DFT results

We ran PBEsol on ordered Mg$_{0.75}$Zn$_{0.25}$Se$_{0.75}$Te$_{0.25}$ (Pm, monoclinic) and found that its static dielectric constant is 8.3.